DFT results

Q: What does r²SCAN give for high-temperature cubic rubidium perchlorate?
A: The mean electronic permittivity is 2.07.

Q: What does r²SCAN give for Ag3PO4 (space group Pmn21)?
A: The mean electronic permittivity is 4.03.

Task: estimate the r²SCAN result for Cu2GeS3 (space group Cmc21).
Answer: mean electronic permittivity 10.25

Q: What does r²SCAN give for CaIn2As2O7 (space group R32)?
A: The mean electronic permittivity is 3.26.

Q: What does r²SCAN give for magnesium cadmium oxide (MgCd7O8) (space group P3m1)?
A: The mean electronic permittivity is 5.64.

Task: estimate the r2SCAN+rVV10 and r2SCAN result for HgGa4As4Se (space group R3m).
Answer: mean electronic permittivity 11.77

Task: estimate the r²SCAN result for α-niobium oxide phosphate.
Answer: mean electronic permittivity 3.80, mean static permittivity 10.9, mean polar phonon 94 meV and mean phonon 61 meV

Task: estimate the r2SCAN+rVV10 and r2SCAN result for β-As2Te3 (space group R-3m).
Answer: mean electronic permittivity 49.39